Computed values

When Nb3Ta8(1 1 0) surface [C2/m] (8.9 Å thick) is calculated with GGA-PBEsol, the surface energy is 2.77 J/m2.
When InAlRhIrFe2Hf2 [I212121] is calculated with rev-vdW-DF2, the calculated band gap is 0.00 eV.
We ran optPBE-vdW on CoFeCaC2 [I-4m2] (remark: doubtful: it includes the strain energy of another functional's geometry) and found that its formation energy is -0.18 eV/atom.
When Sn2Zr6Ge [P-62m] is calculated with SevenNet-0 (machine-learned potential), the bulk modulus is 102 GPa.
We ran GGA-PBEsol on a K atom occupying a Sr lattice site (K_Sr) (12-fold site) in In11Sr3 [C2/m] (substituted fraction x = 1/6) and found that its substitution energy is 1.06 eV.
When a sheet of Nb2RhS6 [C2/m] (1 layer) is calculated with rMS-RPBEl, the density of states within about 0.2 eV of the Fermi level is 0.246 states/eV per atom.
When double perovskite WNiCa2O6 is calculated with HSE, the magnetic moment is 0.20 μB/atom.
We ran r²SCAN on In4PAsSb2(11-20) surface [P3m1] (4.4 Å thick) and found that its ionization potential is 5.41 eV.
We ran r²SCAN on Ni2LaSbN [Cmcm] and found that its density of states within about 0.4 eV of the Fermi level is 0.652 states/eV per atom, its shear modulus (Hill average) is 54.61 GPa, its Young's modulus (Hill average) is 143.3 GPa, its Poisson's ratio (Hill average) is 0.312, its longitudinal speed of sound in a polycrystal is 5.000 km/s and its transverse speed of sound in a polycrystal is 2.614 km/s.
We ran r²SCAN+SOC on a Ru atom occupying an Ir lattice site (Ru_Ir) in AlIrV6 [Pm-3] (substituted fraction x = 1/4) and found that its substitution energy is 1.04 eV.
When CuZn3Mg2Sr2Si4 [Cm] is calculated with PET-OMat-S (machine-learned potential), the transverse speed of sound in a polycrystal is 2.436 km/s and the elastic Debye temperature is 299.3 K.
We ran HSE on SrAg4 [I4/mmm] and found that its calculated band gap is 0.00 eV.
We ran HSE03 on CuNb2Si2(1 0 0) surface [Immm] (12.8 Å thick) and found that its work function is 4.26 eV.
When PdNiPt4Ir6 [P-1] is calculated with LDA, the density of states within about 0.4 eV of the Fermi level is 1.311 states/eV per atom.
When an Ir atom occupying an Al lattice site (Ir_Al) in chalcopyrite AlCuSe2 (substituted fraction x = 1/10) is calculated with r²SCAN, the substitution energy is 3.83 eV.
We ran GGA-PBEsol on a (100) film of K2MgGeSe4 (about 12 Å thick (on the ordered crystal's own axes), with S for the outermost Se) and found that its ionization potential is 5.72 eV.
When WB4(10-10) surface [P63/mmc] (5.1 Å thick) is calculated with r²SCAN, the mean distance to the nearest neighbour is 1.791 Å, the distance between the film's outermost nuclei is 3.359 Å and the shortest distance between two atoms is 1.665 Å.
We ran HSE on Ge substituting for Al (site 6 of 8) in Al8AsSb7 [P3m1] (1 in 32) (remark: doubtful) and found that its net spin moment of the cell is 0.000 μB and its largest spin moment on one atom is 0.000 μB.
We ran HSE on a Sb atom occupying a Si lattice site (Sb_Si) in ordered Sn1.5Si1.5N4 [P-6] (substituted fraction x = 1/6) and found that its calculated widest gap near the Fermi level is 1.674 eV and its calculated gap between filled and empty levels is 0.000 eV.
We ran HSE on Ba4SeTe3 [Cmmm] and found that its formation energy is -2.10 eV/atom.
When a Mo atom occupying a W lattice site (Mo_W) in W2VCN2 [P-6m2] (substituted fraction x = 1/8) is calculated with AM05 (remark: doubtful: it includes the strain energy of another functional's geometry), the substitution energy is -0.16 eV.
We ran r²SCAN+D3(BJ) on Ta3S2 [I4/mmm] and found that its density of states within about 0.4 eV of the Fermi level is 0.469 states/eV per atom.
We ran r²SCAN on neutral antisite Fe on the Ni sublattice (Fe_Ni) (next to 4 Ni, 4 Pd and 4 Pt) in Ni4Pd2PtFe [Pmmm] (cell size N_atoms = 32) and found that its density of states within about 0.4 eV of the Fermi level is 0.870 states/eV per atom, its spin polarisation near the Fermi level is -63.00 %, its net spin moment of the cell is 31.51 μB and its largest spin moment on one atom is 3.300 μB.
When Mo3WNbTa(0 0 1) surface [P21/m] (8.5 Å thick) is calculated with r²SCAN+SOC, the density of states within about 0.2 eV of the Fermi level is 0.872 states/eV per atom.
When a neutral O vacancy (V_O) (5-fold site) in UNa4O5 [I4/m] (cell size N_atoms = 40) is calculated with HSE, the calculated widest gap near the Fermi level is 1.611 eV, the calculated gap between filled and empty levels is 0.851 eV, the net spin moment of the cell is 2 μB and the largest spin moment on one atom is 0.993 μB.
We ran r²SCAN on a neutral Zn vacancy (V_Zn) in ZnPdNbTi [P4mm] (cell size N_atoms = 32) and found that its density of states within about 0.4 eV of the Fermi level is 0.778 states/eV per atom.
We ran BEEF-vdW on MnCoCa3O6 [R-3c] and found that its largest spin moment on one atom is 2.604 μB.
We ran HSE on the (110) surface of Co3PdNi2 [P4/mmm] (5.3 Å film) (remark: doubtful: it includes the strain energy of another functional's geometry) and found that its surface energy is 1.36 J/m2.
When a 2D slab of InGeTe3 [R-3] (2 layers thick) is calculated with r²SCAN+D3(BJ), the cleavage energy is 0.29 J/m2.
When InPd4Sc2Y(10-10) surface [R-3m] (6.7 Å thick) is calculated with GGA-PBEsol, the surface energy is 1.43 J/m2.
We ran PET-OMat-S (machine-learned potential) on AgSc5Se4S4 [Imm2] and found that its bulk modulus is 62 GPa.
When an Ag atom occupying a Zn lattice site (Ag_Zn) (site 5 of 7) in Zn11HfMg [P-1] (substituted fraction x = 1/22) is calculated with r²SCAN+SOC (remark: doubtful: it includes the strain energy of another functional's geometry), the substitution energy is 0.14 eV.